DFT results

bare β-Ga2O3 (010) surface, surface Ga atom (bonded to 5 O; 1.6 Å below the adsorbate-free surface's top heavy atom) beside reacted SiH(NMe2)3 (split into C4H12N2Si (on Ga and O), H (on Ga) and C2H6N (on Ga)), surface concentration Γ = 0.73 nm⁻²; PBEsol ΔSCF on r2SCAN+rVV10 geometries (remark: its lab check passed, but had no case like this; the surface is metastable, as it has a lower form; other products may be lower); ΔE_B(Ga 2p3/2) relative to the substrate line -0.03 eV
clean GaAs(110) slab, surface Ga atom (bonded to 3 As, and to N of the adsorbate; 0.2 Å below the adsorbate-free surface's top heavy atom) beside intact adsorbed SiH(NMe2)3, surface concentration Γ = 0.74 nm⁻²; PBEsol ΔSCF on r2SCAN+rVV10 geometries (remark: its lab check passed, but had no case like this); ΔE_B(Ga 2p3/2) relative to the substrate line 0.06 eV
clean GaN(10-10) slab, surface Ga atom (bonded to 3 N, and to C of the adsorbate; 0.1 Å below the adsorbate-free surface's top heavy atom) beside intact adsorbed acetylacetone (enol), surface concentration Γ = 1.01 nm⁻²; PBEsol ΔSCF on r2SCAN+rVV10 geometries (remark: its lab check passed, but had no case like this; at best metastable, as a reacted form is lower); ΔE_B(Ga 2p3/2) relative to the substrate line 0.43 eV